Ni adatom on single-layer 1T-PtSe2 by r2SCAN+rVV10 => nearest Se neighbor distance in the transition-state geometry of the most favorable hop 2.18 Å, hTS of the easiest hop (zero at the clean surface's outermost atom) 0.99 Å, Bader charge at the saddle point for the most favorable hop 0.33 e, absolute Hirshfeld spin moment of the adatom at the saddle point of the easiest hop 0.00 μ_B